Simulation summary

Compound; Symmetry; Theory; Real part of the dielectric function at 633 nm; Imaginary relative permittivity (2nk) at 633 nm
orthorhombic Ga2NiMgLa; Imm2, orthorhombic; DFT (r2SCAN); -1.0; 18
orthorhombic Ga5RhSc6; Cmmm, orthorhombic; DFT (r2SCAN); 0.91; 21
orthorhombic Zn2PdCaSi; Imm2, orthorhombic; DFT (r2SCAN); -10; 14
orthorhombic InAuPtTe3; Cmcm, orthorhombic; r2SCAN+rVV10; -7.9; 22